Computed values

PBEsol predicts that W4Cr (I4/m, no. 87) has a bulk modulus K of 311 GPa.

AM05 gives Pt7Cu (Fm-3m, no. 225) (remark: doubtful) a density of states within about 0.2 eV of the Fermi energy of 1.246 states/eV per atom.

LDA gives BaCaSbBr (R-3m, no. 166) (remark: doubtful) a reciprocal of the direction-averaged inverse hole effective mass of 1.537 m₀.

r2SCAN gives yttrium tantalate (I41/amd, no. 141) a mass per unit volume of 6.305 g/cm3, a nearest-neighbor distance averaged over all atoms of 1.921 Å, a lattice constant a of 7.254 Å, a lattice constant c of 6.683 Å and an average nearest-neighbor distance at the 4-coordinate Ta site of 1.850 Å. As measured, YTaO4 (phase not stated) has a density of 7.5 g/cm³ (Nb-activated phosphor).